We ran HSE06 hybrid DFT on orthorhombic Co2Y2Mg3 in Cmmm, #65 and found that its DOS within ~0.2 eV of EF is 0.346 states/eV per atom, its Hill-averaged shear modulus GH is 32.34 GPa, its E_Hill is 81.48 GPa, its Poisson's ratio (Voigt–Reuss–Hill average) is 0.260, its longitudinal acoustic velocity (polycrystalline average) is 4.922 km/s and its vt (polycrystal) is 2.804 km/s.

We ran HSE06 hybrid DFT on pyrochlore Zr2Lu2O7 in Fd-3m, #227 and found that its theoretical bandgap is 3.89 eV.

When rhombohedral PrRbSe2 in R-3m, #166 ((10-10) in-plane biaxial strain of +0.8%) is calculated with PBEsol+SOC, the net magnetization is 0.49 μB per atom.

We ran r2SCAN meta-GGA on hexagonal Ru2Pu in P63/mmc, #194 (remark: doubtful) and found that its lowest zone-centre optic mode frequency (negative when imaginary) is 39.14 cm^-1.